Simulation summary

Within HSE06 fit to orders, Monte Carlo, tetragonal perovskite potassium chromium trifluoride (transition: Néel) is found to have a Néel temperature from HSE06 energy mapping of 68 K. Experiment gives KCrF3 (I4/mcm) a Néel temperature of 46 K (magnetic susceptibility).